{"compound": "Mg2InSn2", "space_group": "Cmmm", "method": "r2SCAN", "average volume per atom [Å³ per atom]": 25.7}
{"compound": "TlPd2S3", "space_group": "R-3m", "method": "r²SCAN shifted to the HSE06 gap", "long-wavelength index of refraction": 3.44, "high-frequency dielectric constant": 11.8, "refractive index at 589 nm": 5.15, "birefringence Δn at long wavelengths": 0.333, "Δn at 589 nm": 0.626, "direct-transition absorption onset at α = 1 × 10⁴ cm⁻¹ [eV]": 1.69}
{"compound": "NaInSnSe4", "space_group": "I-4", "method": "r²SCAN+rVV10", "E above hull [meV per atom]": 51, "E_coh [eV per atom]": 3.30, "density [g cm⁻³]": 4.43, "E_form (SOC) [eV per atom]": -0.717}
{"compound": "RbCdIrCl6", "space_group": "P312", "method": "r²SCAN+SOC", "r2SCAN band gap with spin-orbit coupling [eV]": 2.45}
{"compound": "KBrF6", "space_group": "R-3m", "method": "r2SCAN", "m_e* [m0]": 4.50}
{"compound": "MgAu2ZnGa", "space_group": "P3m1", "method": "r2SCAN", "density of states at the Fermi energy including spin-orbit interaction [per eV per atom]": 0.22}
{"compound": "SrNiSnGe2", "space_group": "I4mm", "method": "HSE06", "theoretical band gap [eV]": 0.00}
{"compound": "BaScF6", "space_group": "R-3m", "method": "r2SCAN", "optical reflectivity R at 450 nm [%]": 3, "optical reflectivity R at 550 nm [%]": 2, "optical reflectivity R at 633 nm [%]": 2, "optical reflectivity R at 650 nm [%]": 2}